Calculated properties

Task: estimate the DFT-HSE06 result for an interstitial iron atom in zinc-blende GaP.
Answer: Fe–P nearest-neighbour bond length for charge +2 2.38 Å, Fe–P nearest-neighbour bond length for charge +1 2.35 Å and Fe–Ga nearest-neighbour bond length for charge 0 2.43 Å